Calculated properties

RhAgP$_2$O$_8$ in C2/m, +3% biaxial strain in the (001) plane | DFT-r2SCAN (remark: doubtful) | D(E) averaged from about 0.4 eV below to about 0.4 eV above E$_F$: 0.443 states/eV per atom | E$_{strained}$ − E$_{unstrained}$: 11.17 meV atom⁻¹
HfV3S5Te3 in P3m1 | rev-vdW-DF2 | D(E) averaged from about 0.4 eV below to about 0.4 eV above E$_F$: 0.677 states/eV per atom | DOS spin polarization near E$_F$: -14.93 % | maximum spin magnetic moment on a single atom: 0.684 μ_B